First-principles data

crystal & case & theory & remark & result \\
\hline
gaseous SiF2(OH) & name: difluoro(hydroxo)silicon & ωB97M-V//ωB97X-D3(BJ) & not checked against measurements & ionisation energy (vertical) 9.60 eV; adiabatic ionisation potential (AIP) 8.11 eV; vertical electron affinity 1.35 eV; electron affinity E(optimized neutral) − E(optimized anion) 2.17 eV; vertical photodetachment energy of the anion 3.01 eV \\
gaseous Mo(CO)(NO) & name: carbonyl(nitrosyl)molybdenum & r2SCAN-D4//ωB97X-D3(BJ) & not checked against measurements; a ground state's spin is unsure & ionisation energy (vertical) 7.46 eV; adiabatic ionisation potential (AIP) 7.31 eV \\
gaseous Ru(allyl)Cl(CO) & name: (allyl)(carbonyl)chlororuthenium & PBE0-D3(BJ)//ωB97X-D3(BJ) & not checked against measurements & ionisation energy (vertical) 8.46 eV; adiabatic ionisation potential (AIP) 8.21 eV; vertical electron affinity 0.72 eV; electron affinity E(optimized neutral) − E(optimized anion) 1.65 eV; vertical photodetachment energy of the anion 2.84 eV \\
gaseous IrCp(SMe2) & name: (cyclopentadienyl)(dimethyl sulfide)iridium & PBE0-D3(BJ)//ωB97X-D3(BJ) & not checked against measurements; a ground state's spin is unsure & ionisation energy (vertical) 6.13 eV; adiabatic ionisation potential (AIP) 5.80 eV; vertical electron affinity 0.01 eV; electron affinity E(optimized neutral) − E(optimized anion) 0.61 eV \\